First-principles data

Formula & Symmetry & Functional & Result \\
\hline
La2AuAl & P4/mmm & r2SCAN & EFG V_zz (La) -3.47 ×10²¹ V/m²; quadrupole asymmetry parameter for lanthanum 0.00; magnitude of the La quadrupole coupling constant 17.3 MHz; highest-frequency La NQR line 3.70 MHz; EFG V_zz (Al) -1.77 ×10²¹ V/m²; quadrupole asymmetry parameter for aluminum 0.00 \\
BaPd2Sn2 & P21/m & r2SCAN & EFG V_zz (Ba) 1.43 ×10²¹ V/m²; quadrupole asymmetry parameter for barium 0.50; magnitude of the Ba quadrupole coupling constant 8.17 MHz; highest-frequency Ba NQR line 4.25 MHz \\
La2PBr2 & P-3m1 & r2SCAN+rVV10 & EFG V_zz (La) 0.18 ×10²¹ V/m²; quadrupole asymmetry parameter for lanthanum 0.00; magnitude of the La quadrupole coupling constant 0.911 MHz; highest-frequency La NQR line 0.195 MHz; EFG V_zz (P) 0.38 ×10²¹ V/m²; quadrupole asymmetry parameter for phosphorus 0.00 \\
La2RuRh3Ge4 & P-4m2 & r2SCAN & EFG V_zz (La) -8.62 ×10²¹ V/m²; quadrupole asymmetry parameter for lanthanum 0.06; magnitude of the La quadrupole coupling constant 43.0 MHz; highest-frequency La NQR line 9.20 MHz \\
V4SnC2P & P-6m2 & r2SCAN & EFG V_zz (Sn) -26.8 ×10²¹ V/m²; quadrupole asymmetry parameter for tin 0.04; EFG V_zz (C) 0.35 ×10²¹ V/m²; quadrupole asymmetry parameter for carbon 0.14; EFG V_zz (P) -3.43 ×10²¹ V/m²; quadrupole asymmetry parameter for phosphorus 0.06 \\
Ni2In-type SrF2 & P63/mmc & r2SCAN & EFG V_zz (Sr) 12.0 ×10²¹ V/m²; quadrupole asymmetry parameter for strontium 0.00; magnitude of the Sr quadrupole coupling constant 88.3 MHz; highest-frequency Sr NQR line 14.7 MHz \\
Ni5GeSb & P4/mmm & r2SCAN & EFG V_zz (Ge) -2.44 ×10²¹ V/m²; quadrupole asymmetry parameter for germanium 0.00; magnitude of the Ge quadrupole coupling constant 11.6 MHz; highest-frequency Ge NQR line 1.93 MHz; EFG V_zz (Sb) -6.91 ×10²¹ V/m²; quadrupole asymmetry parameter for antimony 0.00 \\
V3CP & Pnma & r2SCAN & EFG V_zz (C) -0.80 ×10²¹ V/m²; quadrupole asymmetry parameter for carbon 0.35; EFG V_zz (P) 1.74 ×10²¹ V/m²; quadrupole asymmetry parameter for phosphorus 0.44 \\
orthorhombic lead hafnate & Pbam & r2SCAN & EFG V_zz (Hf) -5.49 ×10²¹ V/m²; quadrupole asymmetry parameter for hafnium 0.56; magnitude of the Hf quadrupole coupling constant 447 MHz; highest-frequency Hf NQR line 92.7 MHz \\
Na2PoCl6 & Pnnm & r2SCAN+rVV10 & EFG V_zz (Na) -0.20 ×10²¹ V/m²; quadrupole asymmetry parameter for sodium 0.38; magnitude of the Na quadrupole coupling constant 0.505 MHz; highest-frequency Na NQR line 0.259 MHz; EFG V_zz (Po) -5.08 ×10²¹ V/m²; quadrupole asymmetry parameter for polonium 0.38 \\
Rb2Cu2VTe4 & C222 & r2SCAN+rVV10 & EFG V_zz (Rb) -1.67 ×10²¹ V/m²; quadrupole asymmetry parameter for rubidium 0.21; magnitude of the Rb quadrupole coupling constant 5.41 MHz; highest-frequency Rb NQR line 2.72 MHz; EFG V_zz (V) 1.55 ×10²¹ V/m²; quadrupole asymmetry parameter for vanadium 0.30 \\
disodium hydrogen phosphate & P21/c & r2SCAN & EFG V_zz (H) 2.01 ×10²¹ V/m²; quadrupole asymmetry parameter for hydrogen 0.19; magnitude of the H quadrupole coupling constant 0.139 MHz; highest-frequency H NQR line 0.110 MHz; EFG V_zz (P) 4.87 ×10²¹ V/m²; quadrupole asymmetry parameter for phosphorus 0.51 \\
CdMnCr4S8 & F-43m & r2SCAN & EFG V_zz (Cd) 0.00 ×10²¹ V/m²; EFG V_zz (Mn) 0.00 ×10²¹ V/m²; EFG V_zz (Cr) -1.08 ×10²¹ V/m²; quadrupole asymmetry parameter for chromium 0.00; magnitude of the Cr quadrupole coupling constant 3.92 MHz; highest-frequency Cr NQR line 1.96 MHz \\
β-krypton difluoride & - & r2SCAN+rVV10 & EFG V_zz (Kr) 158 ×10²¹ V/m²; quadrupole asymmetry parameter for krypton 0.02; magnitude of the Kr quadrupole coupling constant 990 MHz; highest-frequency Kr NQR line 165 MHz; EFG V_zz (F) 29.8 ×10²¹ V/m²; quadrupole asymmetry parameter for fluorine 0.00 \\
KVSe2 & R-3m & r2SCAN & EFG V_zz (K) -2.45 ×10²¹ V/m²; quadrupole asymmetry parameter for potassium 0.00; magnitude of the K quadrupole coupling constant 3.58 MHz; highest-frequency K NQR line 1.79 MHz; EFG V_zz (V) 7.23 ×10²¹ V/m²; quadrupole asymmetry parameter for vanadium 0.00 \\
K3YSc2Se6 & C2/m & r2SCAN+rVV10 & EFG V_zz (Y) 1.53 ×10²¹ V/m²; quadrupole asymmetry parameter for yttrium 0.07; EFG V_zz (Sc) 0.156 ×10²¹ V/m²; quadrupole asymmetry parameter for scandium 0.21; magnitude of the Sc quadrupole coupling constant 0.830 MHz; highest-frequency Sc NQR line 0.177 MHz \\